First-principles data

At the r2SCAN meta-GGA level, polar orthorhombic (Pca21) Hf0.5Zr0.5O2 with Lu on 12.5% of the cation sites and compensating vacancies on 3.12% of the O sites (stress-free, one quasi-random Hf14Zr14Lu4O62 cell, uniform polarization reversal with oxygen crossing the cation planes, through Pbcm) (remark: the same calculation in r2SCAN+rVV10 missed its lab check; real films switch at far lower fields) shows an Ec (intrinsic, max. path slope, forward) of 23.9 MV/cm and a backward intrinsic coercive field (maximum-slope estimate from the switching path) of 30.6 MV/cm.

According to DFT (PBEsol), Gd,Ta-codoped polar orthorhombic ZrO2 (Pca2₁) with 3.12% Gd and 3.12% Ta on the cation sites (fully relaxed at zero stress, one Zr30GdTaO64 special quasirandom structure, uniform switching path that exchanges the polar and spacer layers) (remark: the same calculation in r2SCAN+rVV10 missed its lab check; another path to the same state is lower; real films switch at far lower fields) has an Ec (intrinsic, max. path slope, forward) of 14.8 MV/cm and a backward intrinsic coercive field (maximum-slope estimate from the switching path) of 14.7 MV/cm.

At the r2SCAN meta-GGA level, wurtzite Al0.67Sc0.33N containing 12.5 at.% indium relative to total cations (no applied stress, one quasirandom Al26Sc16In6N48 supercell, single-domain homogeneous reversal by way of the h-BN-type structure) (remark: the same calculation in r2SCAN+rVV10 missed its lab check; real films switch at far lower fields) shows an Ec (intrinsic, max. path slope, forward) of 15.5 MV/cm and a backward intrinsic coercive field (maximum-slope estimate from the switching path) of 15.4 MV/cm.

According to r2SCAN meta-GGA, ZrO2:Ca (Pca2₁, 3.12% cation-site substitution, 1.56% of O sites vacant for charge balance) ((001) thin film, in-plane biaxial strain -2%, one Zr31CaO63 quasirandom supercell, homogeneous ferroelectric switching along the polar/spacer layer-exchange path) (remark: the same calculation in r2SCAN+rVV10 missed its lab check; real films switch at far lower fields) has an Ec (intrinsic, max. path slope, forward) of 8.1 MV/cm and a backward intrinsic coercive field (maximum-slope estimate from the switching path) of 7.0 MV/cm.

At the r²SCAN+rVV10 level, polar orthorhombic (Pca21) Hf0.5Zr0.5O2 with Ce on 6.25% of the cation sites (+2% biaxially strained (001) film, disorder represented by a single Hf15Zr15Ce2O64 SQS, concerted polarization flip along the tetragonal pathway) (remark: this method missed its lab check; the tetragonal structure is no minimum here, so the path may pass by others; real films switch at far lower fields) shows an Ec (intrinsic, max. path slope, forward) of 10.3 MV/cm and a backward intrinsic coercive field (maximum-slope estimate from the switching path) of 11.1 MV/cm.

According to r²SCAN+rVV10, polar orthorhombic (Pca21) Hf0.5Zr0.5O2 with Ti on 6.25% of the cation sites ((111) film at -1% biaxial strain, one quasi-random Hf15Zr15Ti2O64 cell, uniform polarization reversal with oxygen crossing the cation planes, through Pbcm) (remark: this method missed its lab check; real films switch at far lower fields) has an Ec (intrinsic, max. path slope, forward) of 14.3 MV/cm and a backward intrinsic coercive field (maximum-slope estimate from the switching path) of 14.5 MV/cm.

According to r²SCAN+rVV10, Hf0.5Zr0.5O2:Yb (Pca2₁, 6.25% cation-site substitution, 1.56% of O sites vacant for charge balance) (zero stress, single Hf15Zr15Yb2O63 SQS, homogeneous polarization switching via Pbcm, O ions crossing the cation planes) (remark: this method missed its lab check; real films switch at far lower fields) has an Ec (intrinsic, max. path slope, forward) of 17.8 MV/cm and a backward intrinsic coercive field (maximum-slope estimate from the switching path) of 15.9 MV/cm.

At the DFT-LDA level, wurtzite Al0.75Sc0.25N with Zn on 18.8% of the cation sites and compensating vacancies on 6.25% of the N sites (stress-free, one quasi-random Al27Sc12Zn9N45 cell, uniform polarization reversal through the layered hexagonal structure) (remark: the same calculation in r2SCAN+rVV10 missed its lab check; real films switch at far lower fields) shows an Ec (intrinsic, max. path slope, forward) of 9.4 MV/cm and a backward intrinsic coercive field (maximum-slope estimate from the switching path) of 11.1 MV/cm.